DFT results

At the optB88-vdW level, Ca2Pd3Si in R-3m, no. 166 (+2% biaxial strain in the (11-20) plane, other dimensions held) shows a calculated band gap Eg of 0.00 eV.